First-principles data

Formula & Space group & Case & Method & Remark & Result \\
\hline
KBa3Nb4O12 & P4/mmm & - & WC & - & electronic DOS in a window of about ±0.4 eV centered on the Fermi energy 0.224 states/eV per atom \\
Co1 Ti3 & C2/m & - & r²SCAN & - & electronic DOS in a window of about ±0.4 eV centered on the Fermi energy 1.145 states/eV per atom \\
Ag1 Al8 Cu1 W2 & P312 & - & HSE & - & electronic DOS in a window of about ±0.4 eV centered on the Fermi energy 0.358 states/eV per atom \\
La3Te4 & I-43d & S substituting for Te, 1 in 16 & r²SCAN+SOC & - & electronic DOS in a window of about ±0.4 eV centered on the Fermi energy 0.785 states/eV per atom \\
Pt2 Sc1 Y1 & Fm-3m & Hf(Sc) center, sublattice concentration 1/8 & GGA-PBEsol & - & electronic DOS in a window of about ±0.4 eV centered on the Fermi energy 0.622 states/eV per atom \\
Cu1 Ni1 Zn1 Zr1 & F-43m & Co(Ni) center, sublattice concentration 1/8 & r²SCAN & - & electronic DOS in a window of about ±0.4 eV centered on the Fermi energy 0.632 states/eV per atom; spin polarization ratio near the Fermi energy 1.67 %; total spin magnetic moment of the cell 0.702 μB; highest spin magnetic moment among all atomic sites 1.619 μB \\
Ti4Ni2P3 & Amm2 & neutral Ti vacancy (site 3 of 3), 36-atom cell & HSEsol & - & electronic DOS in a window of about ±0.4 eV centered on the Fermi energy 0.408 states/eV per atom \\
Ag12Zn3Ga & P4/mmm & neutral Zn-on-Ag antisite (site 1 of 5), 32-atom cell & GGA-PBEsol & - & electronic DOS in a window of about ±0.4 eV centered on the Fermi energy 0.303 states/eV per atom \\
Rh7Ni & Fm-3m & Cu substituting for Ni, 1 in 4 & HSEsol & - & electronic DOS in a window of about ±0.4 eV centered on the Fermi energy 0.782 states/eV per atom; spin polarization ratio near the Fermi energy -13.03 %; total spin magnetic moment of the cell 10.5 μB; highest spin magnetic moment among all atomic sites 1.347 μB \\
Mg2Y3Au3Zn & Cm & neutral Au vacancy (next to 2 Mg, 6 Y and 1 Zn), 27-atom cell & LDA & - & electronic DOS in a window of about ±0.4 eV centered on the Fermi energy 0.737 states/eV per atom \\
Mg3CuO4 & Pm-3m & - & r²SCAN-L & - & electronic DOS in a window of about ±0.4 eV centered on the Fermi energy 0.175 states/eV per atom; enthalpy of mixing ΔH_mix from the Fm-3m end members MgO and CuO -18.43 meV/atom \\
In3 O2 Sr9 & P-3 & - & r²SCAN & - & electronic DOS in a window of about ±0.4 eV centered on the Fermi energy 0.778 states/eV per atom \\
Sc3 Te4 & Pbam & Br(Te) center (4-fold site), sublattice concentration 1/16 & r²SCAN & - & electronic DOS in a window of about ±0.4 eV centered on the Fermi energy 0.447 states/eV per atom \\
Al3 Ca2 Ga5 & P-4m2 & Al(Ga)^0 center (site 3 of 4), periodic cell with 30 atoms & SOGGA & - & electronic DOS in a window of about ±0.4 eV centered on the Fermi energy 0.275 states/eV per atom \\
S1 Se7 Ta1 W3 & Cm & - & HSE12s & - & electronic DOS in a window of about ±0.4 eV centered on the Fermi energy 0.197 states/eV per atom \\
Pt7 Ti1 & C2/m & Mo(Ti) center, sublattice concentration 1/4 & rev-vdW-DF2 & - & electronic DOS in a window of about ±0.4 eV centered on the Fermi energy 0.930 states/eV per atom \\
4Hc-TaSe2 & P63mc & - & rMS-RPBEl & - & electronic DOS in a window of about ±0.4 eV centered on the Fermi energy 0.647 states/eV per atom \\
vanadium aluminum carbide MAX phase & - & - & LDA & - & electronic DOS in a window of about ±0.4 eV centered on the Fermi energy 0.542 states/eV per atom \\
Ag1 Li1 Sc4 Zn2 & C2/m & - & WC & - & electronic DOS in a window of about ±0.4 eV centered on the Fermi energy 1.041 states/eV per atom \\
Ag2 Au4 La1 & I4/mmm & Pb(Ag) center, 12.5% Pb substitution & r²SCAN+SOC & - & electronic DOS in a window of about ±0.4 eV centered on the Fermi energy 0.414 states/eV per atom \\
MnAl10Au2 & C2/m & far pair & GGA-PBEsol & - & electronic DOS in a window of about ±0.4 eV centered on the Fermi energy 0.440 states/eV per atom; spin polarization ratio near the Fermi energy -1.63 %; total spin magnetic moment of the cell 0.340 μB; highest spin magnetic moment among all atomic sites 0.345 μB; pair binding energy (negative = bound) 0.021 eV \\
Ge2 Pd1 Y1 Zn1 & I-4m2 & V(Zn)^0 center, periodic cell with 25 atoms & HSEsol & - & electronic DOS in a window of about ±0.4 eV centered on the Fermi energy 0.223 states/eV per atom \\
Al1 Bi1 La6 & P4/mmm & V(La)^0 center (next to 2 Al, 2 Bi and 8 La), periodic cell with 32 atoms & GGA-PBEsol & - & electronic DOS in a window of about ±0.4 eV centered on the Fermi energy 1.235 states/eV per atom \\
Al1 Ir1 Mg1 Rh1 & F-43m & Al(Ir)^0 center, periodic cell with 32 atoms & GGA-PBEsol & - & electronic DOS in a window of about ±0.4 eV centered on the Fermi energy 0.231 states/eV per atom \\
Cu3Au-type Ni3In & - & - & revTPSS & - & electronic DOS in a window of about ±0.4 eV centered on the Fermi energy 0.935 states/eV per atom; spin polarization ratio near the Fermi energy -35.58 %; highest spin magnetic moment among all atomic sites 0.282 μB \\
Nb6RuAu & Pm-3 & neutral Nb vacancy, 32-atom cell & BEEF-vdW & - & electronic DOS in a window of about ±0.4 eV centered on the Fermi energy 0.918 states/eV per atom \\
Co1 Ta2 Ti2 & I4/mmm & Co(Ta)^0 center, periodic cell with 25 atoms & GGA-PBEsol & doubtful: the average over energy may be far from the value at the Fermi level itself, and can even change the other way & electronic DOS in a window of about ±0.4 eV centered on the Fermi energy 1.063 states/eV per atom \\
Sn2Ge3C & Cm & Ga substituting for Ge (next to 1 Ge and 3 Sn), 1 in 18 & HSE & - & electronic DOS in a window of about ±0.4 eV centered on the Fermi energy 0.065 states/eV per atom \\
HfPt6Ga & P4/mmm & neutral Hf vacancy, 32-atom cell & GGA-PBEsol & - & electronic DOS in a window of about ±0.4 eV centered on the Fermi energy 0.596 states/eV per atom \\
C1 Ga2 Ru2 Y1 & P4/mmm & Y(Ru)^0 center, periodic cell with 24 atoms & GGA-PBEsol & - & electronic DOS in a window of about ±0.4 eV centered on the Fermi energy 0.485 states/eV per atom \\
As1 Ga4 N3 & Pmn2_1 & V(Ga)^0 center (site 1 of 4), periodic cell with 32 atoms & GGA-PBEsol & - & electronic DOS in a window of about ±0.4 eV centered on the Fermi energy 0.213 states/eV per atom \\
Ni6AuAg3In2 & P3m1 & neutral Au interstitial, 36-atom cell & LDA & - & electronic DOS in a window of about ±0.4 eV centered on the Fermi energy 1.028 states/eV per atom \\